a (100)-oriented Ba3HgSnSe2S2F4 surface [C222_1] was studied in r2SCAN, where its valence band maximum below the vacuum level equals 6.1 eV.

a (1-20)-oriented SrLa5W2O12Cl5 surface [P-1] was studied in r2SCAN+rVV10, where its surface energy σ equals 0.7 J m-2.

Ga2AsP [Pmc2_1] was studied in the study of doping limits (r2SCAN+rVV10, against HSE06's band edges), where its E_F − E_V at the p-type doping limit equals -1.01 eV and its n-type dopability limit below the conduction-band minimum (CBM) equals -0.06 eV.

Within r2SCAN+U, scheelite-type YVO4 is found to have an E_form of -3.2 eV per atom.